Calculations on intermetallic Mg4RhCu3 (P4/mmm) with DFT (PBEsol) yield a room-temperature resistivity of 8.6 μΩ·cm. With DFT (PBEsol), we obtain for intermetallic SrLaNi4 (F-43m) a room-temperature resistivity of 46.5 μΩ·cm. Calculations on intermetallic MgZn4Al2 (C2/m) with DFT (PBEsol) yield a room-temperature resistivity of 8.9 μΩ·cm. Calculations on intermetallic Hf2WIn (P4/mmm) with DFT (r2SCAN) yield a room-temperature resistivity of 28.2 μΩ·cm. Calculations on RhAl (P4/mmm) with DFT (PBEsol) yield a room-temperature resistivity of 4.3 μΩ·cm. With DFT (PBEsol), we obtain for intermetallic Ti2NbSn (Cmcm) a room-temperature resistivity of 67.0 μΩ·cm. With DFT (PBEsol), we obtain for intermetallic LaYGaSn (Amm2) (cell parameters taken from LaYGaAl) a room-temperature resistivity of 68.0 μΩ·cm. Calculations on Ni6BSi2 (P-62m) with DFT (PBEsol) yield a room-temperature resistivity of 19.8 μΩ·cm. Calculations on the copper aluminum selenide CuAl2Se4 (I-42m) with DFT (PBEsol) yield a room-temperature resistivity of 46.3 μΩ·cm. With DFT (PBEsol), we obtain for CaCu2InS4 (I-42m) a room-temperature resistivity of 97.2 μΩ·cm. Calculations on CaTiNbIr2 (I-4m2) with DFT (PBEsol) yield a room-temperature resistivity of 27.3 μΩ·cm. With DFT (r2SCAN), we obtain for intermetallic Pt7Pd (Fm-3m) a room-temperature resistivity of 11.4 μΩ·cm. With DFT (r2SCAN), we obtain for Ta2ZnC (R-3m) a room-temperature resistivity of 31.0 μΩ·cm. Calculations on Li5In4 (P-3m1) with DFT (r2SCAN) yield a room-temperature resistivity of 13.6 μΩ·cm. Calculations on intermetallic AuCuAl (Ama2) with DFT (PBEsol) yield a room-temperature resistivity of 7.1 μΩ·cm. Calculations on fluorite-type CoSi2 (Fm-3m) (-3% uniaxial strain along [111]) with DFT (r2SCAN) yield a room-temperature resistivity of 9.1 μΩ·cm. As measured, unstrained CoSi2 (Fm-3m) has a resistivity of 15 μΩ cm (single crystal, 298 K, high residual resistivity from defects). With DFT (PBEsol), we obtain for the palladium silver sulfide Pd5AgS (P4/mmm) (cell parameters taken from Pd5AgSe) a room-temperature resistivity of 20.2 μΩ·cm. Calculations on Sc3HfN4 (Cmmm) with DFT (r2SCAN) yield a room-temperature resistivity of 10.2 μΩ·cm. With DFT (r2SCAN), we obtain for intermetallic SrAgPd2Ga (I-4m2) a room-temperature resistivity of 28.7 μΩ·cm. Calculations on intermetallic MgZrRhIn (F-43m) with DFT (PBEsol) yield a room-temperature resistivity of 80.8 μΩ·cm. Calculations on the silver antimonide Ag2Sb (C2/c) with DFT (PBEsol) yield a room-temperature resistivity of 43.4 μΩ·cm. Calculations on Hf4C2SiSn (P-6m2) with DFT (PBEsol) yield a room-temperature resistivity of 20.4 μΩ·cm. With DFT (r2SCAN), we obtain for intermetallic W3IrPt2 (P4/mmm) (remark: doubtful) a room-temperature resistivity of 26.9 μΩ·cm. Calculations on intermetallic Nb2AlMo (P4/mmm) with DFT (PBEsol) yield a room-temperature resistivity of 40.2 μΩ·cm. Calculations on intermetallic WPd2 (Immm) with DFT (PBEsol) yield a room-temperature resistivity of 15.6 μΩ·cm. Calculations on Cu (Fm-3m) (+5.4% shear strain between [001] and [110]) with DFT (r2SCAN) yield a room-temperature resistivity of 1.7 μΩ·cm. Experiment gives unstrained Cu (Fm-3m) a resistivity of 1.72 μΩ cm (OFHC copper). With DFT (r2SCAN), we obtain for intermetallic LaCuGa2Al (I-4m2) a room-temperature resistivity of 19.4 μΩ·cm. With DFT (r2SCAN), we obtain for Rh2CuSi (Fm-3m) a room-temperature resistivity of 5.5 μΩ·cm. With DFT (PBEsol), we obtain for TiNb2Mo2N5 (P3m1) a room-temperature resistivity of 69.2 μΩ·cm. With DFT (PBEsol), we obtain for the niobium vanadium gallium carbide Nb3VGa2C2 (P3m1) a room-temperature resistivity of 24.3 μΩ·cm. Calculations on intermetallic Ti3Nb3Ir2 (Pmm2) with DFT (r2SCAN) yield a room-temperature resistivity of 42.1 μΩ·cm. Calculations on the hafnium titanium silicide HfTiSi (I4/mmm) with DFT (PBEsol) yield a room-temperature resistivity of 32.0 μΩ·cm.